{"compound": "tetragonal Ni₄Nb₄SiGe₃", "space_group": "I4mm", "method": "PBEsol+DMFT", "largest screened d-shell local moment in the paramagnetic phase [Bohr magnetons]": 0.115, "largest instantaneous d-shell magnetic moment [Bohr magnetons]": 1.731, "quasiparticle mass enhancement": 1.263}
{"compound": "Sr2RuZnO6", "space_group": "I4/m", "method": "PBEsol+DMFT", "largest screened d-shell local moment in the paramagnetic phase [Bohr magnetons]": 1.448, "largest instantaneous d-shell magnetic moment [Bohr magnetons]": 2.110}
{"compound": "cubic ZnMn₃C", "space_group": "Pm3̄m", "system": "(110) biaxial strain, ε = -2.4%", "method": "PBEsol+DMFT", "largest screened d-shell local moment in the paramagnetic phase [Bohr magnetons]": 2.514, "largest instantaneous d-shell magnetic moment [Bohr magnetons]": 2.972}
{"compound": "LaMnCoGe2", "space_group": "I-4m2", "method": "PBEsol+DMFT", "largest screened d-shell local moment in the paramagnetic phase [Bohr magnetons]": 3.025, "largest instantaneous d-shell magnetic moment [Bohr magnetons]": 3.307}
{"compound": "orthorhombic Cu₂V", "space_group": "Cmcm", "method": "PBEsol+DMFT", "largest screened d-shell local moment in the paramagnetic phase [Bohr magnetons]": 1.386, "largest instantaneous d-shell magnetic moment [Bohr magnetons]": 2.347, "quasiparticle mass enhancement": 2.501}
{"compound": "LiMoOsAl", "space_group": "F-43m", "method": "PBEsol+DMFT", "largest screened d-shell local moment in the paramagnetic phase [Bohr magnetons]": 0.045, "largest instantaneous d-shell magnetic moment [Bohr magnetons]": 1.745, "quasiparticle mass enhancement": 1.059}
{"compound": "tetragonal Fe₆SbSi", "space_group": "P4/mmm", "method": "PBEsol+DMFT", "largest screened d-shell local moment in the paramagnetic phase [Bohr magnetons]": 2.380, "largest instantaneous d-shell magnetic moment [Bohr magnetons]": 2.610}
{"compound": "tetragonal VLiBeO₄", "space_group": "I4̄", "system": "(100) biaxial strain, ε = +0.75%", "method": "PBEsol+DMFT", "largest screened d-shell local moment in the paramagnetic phase [Bohr magnetons]": 0.049, "largest instantaneous d-shell magnetic moment [Bohr magnetons]": 1.465}
{"compound": "AgPdO2", "space_group": "Pmmm", "method": "PBEsol+DMFT", "largest screened d-shell local moment in the paramagnetic phase [Bohr magnetons]": 0.035, "largest instantaneous d-shell magnetic moment [Bohr magnetons]": 0.869, "quasiparticle mass enhancement": 1.017}
{"compound": "2H-VTe2", "space_group": "P63/mmc", "method": "PBEsol+DMFT", "largest screened d-shell local moment in the paramagnetic phase [Bohr magnetons]": 0.782, "largest instantaneous d-shell magnetic moment [Bohr magnetons]": 2.009, "quasiparticle mass enhancement": 1.812}
{"compound": "CuO", "space_group": "F-43m", "system": "+2.4% uniaxial strain along [110]", "method": "PBEsol+DMFT", "largest screened d-shell local moment in the paramagnetic phase [Bohr magnetons]": 0.934, "largest instantaneous d-shell magnetic moment [Bohr magnetons]": 0.972}
{"compound": "cubic AgNiHf₂", "space_group": "Fm3̄m", "method": "PBEsol+DMFT", "largest screened d-shell local moment in the paramagnetic phase [Bohr magnetons]": 0.125, "largest instantaneous d-shell magnetic moment [Bohr magnetons]": 1.055, "quasiparticle mass enhancement": 1.104}